Calculated properties

[transition-state theory with Eckart tunneling on PBE0-D3(BJ)//ωB97X-D3(BJ)] gas-phase ligand-exchange reaction NiCl2 + Si2H6 → NiHCl + SiH3SiH2Cl (remark: not checked against measurements): log10 of the rate constant in cm³ molecule⁻¹ s⁻¹ (100 °C, high-pressure limit) = -17.8, log10 of the rate constant in cm³ molecule⁻¹ s⁻¹ (200 °C, high-pressure limit) = -16.9, log10 of the rate constant in cm³ molecule⁻¹ s⁻¹ (300 °C, high-pressure limit) = -16.3, log10 of the rate constant in cm³ molecule⁻¹ s⁻¹ (400 °C, high-pressure limit) = -15.9
[transition-state theory with Eckart tunneling on PW6B95-D3(BJ)//ωB97X-D3(BJ)] the gas-phase abstraction RhCl(PF3)2 + SiH3 → Rh(PF3)2 + SiH3Cl (remark: not checked against measurements; in ωB97M-V at 300 °C it's limited by collisions, so only an upper bound; part of the path wasn't followed, so the barrier may be higher; overstated, as the saddle lies below the reactants): log10 of the rate constant in cm³ molecule⁻¹ s⁻¹ (100 °C, high-pressure limit) = -9.4, log10 of the rate constant in cm³ molecule⁻¹ s⁻¹ (200 °C, high-pressure limit) = -9.3, log10 of the rate constant in cm³ molecule⁻¹ s⁻¹ (300 °C, high-pressure limit) = -9.3, log10 of the rate constant in cm³ molecule⁻¹ s⁻¹ (400 °C, high-pressure limit) = -9.3
[transition-state theory with Eckart tunneling on CCSD(T)//ωB97X-D3(BJ)] gas-phase ligand-exchange reaction ScCl3 + SiH2Cl2 → ScHCl2 + SiHCl3 (remark: not checked against measurements; in ωB97M-V at 300 °C it's limited by the products' separation, so only an upper bound; its basis overbinds saddles with such heavy atoms, so the barrier is probably too low): log10 of the rate constant in cm³ molecule⁻¹ s⁻¹ (100 °C, high-pressure limit) = -27.7, log10 of the rate constant in cm³ molecule⁻¹ s⁻¹ (200 °C, high-pressure limit) = -23.6, log10 of the rate constant in cm³ molecule⁻¹ s⁻¹ (300 °C, high-pressure limit) = -21.0, log10 of the rate constant in cm³ molecule⁻¹ s⁻¹ (400 °C, high-pressure limit) = -19.2
[transition-state theory with Eckart tunneling on PBE0-D3(BJ)//ωB97X-D3(BJ)] the gas-phase protolysis Si(CH3)3(N(CH3)2) + N2H4 → Si(CH3)2(N(CH3)2)(NHNH2) + CH4 (remark: the same calculation in ωB97M-V missed its lab check on rates): log10 of the rate constant in cm³ molecule⁻¹ s⁻¹ (100 °C, high-pressure limit) = -40.9, log10 of the rate constant in cm³ molecule⁻¹ s⁻¹ (200 °C, high-pressure limit) = -35.5, log10 of the rate constant in cm³ molecule⁻¹ s⁻¹ (300 °C, high-pressure limit) = -31.9, log10 of the rate constant in cm³ molecule⁻¹ s⁻¹ (400 °C, high-pressure limit) = -29.4
[transition-state theory with Eckart tunneling on PW6B95-D3(BJ)//ωB97X-D3(BJ)] the gas-phase protolysis MoCl4 + CH3CH(CH3)OH → Mo(CH3CH(CH3)O)Cl3 + HCl (remark: the same calculation in ωB97M-V missed its lab check on rates; overstated, as the saddle lies below the reactants): log10 of the rate constant in cm³ molecule⁻¹ s⁻¹ (100 °C, high-pressure limit) = -14.5, log10 of the rate constant in cm³ molecule⁻¹ s⁻¹ (200 °C, high-pressure limit) = -14.5, log10 of the rate constant in cm³ molecule⁻¹ s⁻¹ (300 °C, high-pressure limit) = -14.5, log10 of the rate constant in cm³ molecule⁻¹ s⁻¹ (400 °C, high-pressure limit) = -14.5
[transition-state theory with Eckart tunneling on r2SCAN-D4//ωB97X-D3(BJ)] Sn(CH3)4 + SiH4 → Sn(SiH3)(CH3)3 + CH4 (silylation, gas phase) (remark: not checked against measurements): log10 of the rate constant in cm³ molecule⁻¹ s⁻¹ (100 °C, high-pressure limit) = -46.3, log10 of the rate constant in cm³ molecule⁻¹ s⁻¹ (200 °C, high-pressure limit) = -39.2, log10 of the rate constant in cm³ molecule⁻¹ s⁻¹ (300 °C, high-pressure limit) = -34.4, log10 of the rate constant in cm³ molecule⁻¹ s⁻¹ (400 °C, high-pressure limit) = -31.0
[transition-state theory with Eckart tunneling on ωB97M-V//ωB97X-D3(BJ)] homogeneous gas reaction IrCl3 + CH3 → IrCl2 + CH3Cl (abstraction route) (remark: not checked against measurements; overstated, as the saddle lies below the reactants; strong spin-orbit coupling is left out): log10 of the rate constant in cm³ molecule⁻¹ s⁻¹ (100 °C, high-pressure limit) = -13.6, log10 of the rate constant in cm³ molecule⁻¹ s⁻¹ (200 °C, high-pressure limit) = -13.6, log10 of the rate constant in cm³ molecule⁻¹ s⁻¹ (300 °C, high-pressure limit) = -13.6, log10 of the rate constant in cm³ molecule⁻¹ s⁻¹ (400 °C, high-pressure limit) = -13.6
[transition-state theory with Eckart tunneling on ωB97M-V//ωB97X-D3(BJ)] homogeneous gas-phase protolytic reaction between TiF4 and N2H4 producing Ti(NH2NH)F3 and HF (remark: this method missed its lab check on rates): log10 of the rate constant in cm³ molecule⁻¹ s⁻¹ (100 °C, high-pressure limit) = -19.2, log10 of the rate constant in cm³ molecule⁻¹ s⁻¹ (200 °C, high-pressure limit) = -18.0, log10 of the rate constant in cm³ molecule⁻¹ s⁻¹ (300 °C, high-pressure limit) = -17.3, log10 of the rate constant in cm³ molecule⁻¹ s⁻¹ (400 °C, high-pressure limit) = -16.7